DFT results

α-cristobalite SiO$_{2}$(101) surface with 4.9 single silanol groups per nm², band of the antisymmetric C-H stretch of CH3 bonded to N (the higher in wavenumber of 2 such; 5 modes per cell) at the reacting site after the step Hf-O-H* + Hf(NMe2)4 → Hf-O-Hf(NMe2)3* + HNMe2 (earlier: HfCl4 binds at O-H and loses Cl as HCl, then H2O replaces the grafted group's Cl with OH, releasing HCl (three times)), slab model with a cell area of 1.6 nm² by rev-vdW-DF2 (remark: such values missed their lab check in r2SCAN+rVV10; the product may have lower forms) => harmonic freq. (intensity-weighted avg.) 2987 cm⁻¹